Within CCSD(T)//ωB97X-D3(BJ), the gas-phase electron–SeH(NH2) collision process yielding the Se(NH2)⁺ fragment ion, a neutral H atom and 2 free electrons (remark: not checked against measurements) is found to have a thermochemical threshold energy at 0 K of 11.31 eV.
the gas-phase ion-pair formation e⁻ + Si(OMe)3(StBu) → Si(OMe)3⁺ + StBu⁻ + e⁻ was studied in B2GP-PLYP-D3(BJ)//ωB97X-D3(BJ) (remark: not checked against measurements), where its thermochemical threshold energy at 0 K equals 8.04 eV.
the gas-phase ion-pair formation e⁻ + 1-C4H8 → C2H5⁺ + C2H3⁻ + e⁻ (parent molecule: 1-butene) was studied in r²SCAN-D4//ωB97X-D3(BJ) (remark: not checked against measurements), where its thermochemical threshold energy at 0 K equals 11.67 eV.
the gas-phase dissociative electron attachment e⁻ + WOBr → WBr + O⁻ was studied in ωB97M-V//ωB97X-D3(BJ) (remark: not checked against measurements), where its thermochemical threshold energy at 0 K equals 5.96 eV.
Within CCSD(T)//ωB97X-D3(BJ), the gas-phase reaction e + C2H5Cl → CH2ClCH2⁺ + H + 2e with rearrangement of the fragment ion (parent molecule: chloroethane) is found to have a thermochemical threshold energy at 0 K of 11.98 eV.
Within PBE0-D3(BJ)//ωB97X-D3(BJ), the gas-phase dissociative ionization e⁻ + SnHBr3 → SnBr3⁺ + H + 2 e⁻ (remark: not checked against measurements) is found to have a thermochemical threshold energy at 0 K of 10.93 eV.
the formation of the GaCl⁺/O⁻ ion pair in electron collisions with free GaOCl molecules was studied in CCSD(T)//ωB97X-D3(BJ) (remark: not checked against measurements), where its thermochemical threshold energy at 0 K equals 11.70 eV.
Within ωB97M-V//ωB97X-D3(BJ), the gas-phase ion-pair formation e⁻ + AlH(NMe2)2 → AlH(NMe2)⁺ + NMe2⁻ + e⁻ (remark: not checked against measurements) is found to have a thermochemical threshold energy at 0 K of 10.05 eV.
Within r²SCAN-D4//ωB97X-D3(BJ), the gas-phase dissociative electron attachment e⁻ + ScCl2(NEtMe) → ScCl2⁻ + NEtMe (remark: not checked against measurements) is found to have a thermochemical threshold energy at 0 K of 2.34 eV.
the dissociation of an isolated SnCl2Br molecule into SnCl2 and Br⁻ upon capture of a free electron was studied in B2GP-PLYP-D3(BJ)//ωB97X-D3(BJ) (remark: not checked against measurements), where its thermochemical threshold energy at 0 K equals -1.95 eV.
Within r²SCAN-D4//ωB97X-D3(BJ), the gas-phase ion-pair formation e⁻ + GaEt2 → GaEt⁺ + C2H5⁻ + e⁻ (remark: not checked against measurements) is found to have a thermochemical threshold energy at 0 K of 8.94 eV.
the gas-phase dissociative electron attachment e⁻ + InH2(NMe2) → InH2⁻ + NMe2 was studied in PBE0-D3(BJ)//ωB97X-D3(BJ) (remark: not checked against measurements), where its thermochemical threshold energy at 0 K equals 1.24 eV.